Computed values

| formula | symmetry | case | functional | near-Fermi-level density of states (DOS, window half-width ≈ 0.2 eV) [states/eV per atom] |
|---|---|---|---|---|
| Au2NiZn3 | P4/mmm | - | optPBE-vdW | 0.351 |
| YCu4Ga2 | I4/mmm | on the lattice of YCu4Al2 | DFT-r2SCAN | 0.327 |